| formula | space group | system | method | remark | result |
|---|---|---|---|---|---|
| W2Ti2S7Se | P3m1 | - | rVV10 | - | average volume per atom 19.5 Å^3/atom |
| NaAgTe | Cmme | - | DFT-r2SCAN | doubtful: it relaxed to a cell whose proportions differ from the given one's by over 8% | average volume per atom 32.6 Å^3/atom |
| PdLa3Ba | Pm-3m, cubic | - | DFT-HSE06 | - | density of states within about 0.2 eV of the Fermi energy 1.993 states/eV per atom |
| MgCN2 | P6_3/mmc, hexagonal | - | DFT-r2SCAN | without LO-TO splitting | ω_max(Γ) 2287 cm-1 |
| Al2Mg6La | P4/mmm, tetragonal | - | DFT-HSE06 | doubtful | density of states within about 0.2 eV of the Fermi energy 0.302 states/eV per atom |
| Na3Mg2BiO6 | C2/m | - | DFT-HSE06 | - | calculated lowest direct band-gap energy E_dir 3.915 eV |
| AgNbHf | P4/nmm, tetragonal | - | PET-OMat-S (machine-learned potential) | - | average volume per atom 19.1 Å^3/atom |
| V4CP2N | P-3m1 | - | DFT-PBEsol | - | average volume per atom 10.7 Å^3/atom |
| Tl2GaZr | I4/mmm, tetragonal | - | DFT-PBEsol | - | volumetric mass density 11.12 g/cm^3; ⟨dNN⟩ 2.937 Å; unit-cell edge length a 4.153 Å; unit-cell edge length c 9.862 Å; Tl-site bond length averaged over the 12 nearest neighbours 3.128 Å |
| CuNiIr | I4mm, tetragonal | at 7.5 gigapascals | DFT-HSE06 | - | density of states within about 0.2 eV of the Fermi energy 0.693 states/eV per atom; mean Fermi velocity ⟨vF⟩ 4.007 10⁵ m/s |
| CdSnZn2Te4 | C2/m | +1% biaxial strain in the (010) plane | DFT-HSE06 | - | density of states within about 0.2 eV of the Fermi energy 0.119 states/eV per atom; strain energy 1.445 meV/atom; mean in-plane stress (negative in compression) 0.881 GPa |
| K2NaIrH6 | Fm-3m | - | DFT-PBEsol | - | polycrystalline longitudinal elastic wave velocity vl 3.927 km/s; polycrystalline shear wave velocity 2.315 km/s; θD from the mean sound velocity 326.7 K |